Simulation summary

Compound; Space group; Case; Method; Result
Pb3 S1 Se1 Te1; I4mm, No. 107; -; DFT (PBEsol); "lattice parameter a 4.364 Å; lattice parameter c 18.53 Å; mass density 8.095 g/cm³; avg. NN distance rNN 2.944 Å; minimum nearest-neighbour distance 2.863 Å"
gadolinium ruthenium palladium silicide (GdRuPdSi₂); I4̄m2, No. 119; (1 0 0) surface plane, 4.1 Å thick layer; r2SCAN meta-GGA; largest local magnetic moment (spin contribution) 7.041 Bohr magnetons